DFT results

| crystal | theory | remark | migration activation energy of Mo monovacancies along [1-10] [eV] | migration activation energy of Mo monovacancies along [11-2] [eV] | energy barrier for migration of molybdenum self-interstitials parallel to [1-10] [eV] | energy barrier for migration of molybdenum self-interstitials parallel to [11-2] [eV] |
|---|---|---|---|---|---|---|
| Mo self-diffusion along the Σ3 (111)[1-10] symmetric tilt grain boundary in bcc Mo | RPBE | the same calculation in r2SCAN missed its lab check | 0.64 | 0.64 | 1.16 | 1.16 |